First-principles data

At the r²SCAN+rVV10 level, Pt8Mn (space group I4/mmm) shows a DOS within ~0.4 eV of E_F of 1.017 states/eV per atom, an electron spin polarization in an energy window around E_F of 14.89 % and a maximum local spin moment of 4.117 Bohr magnetons.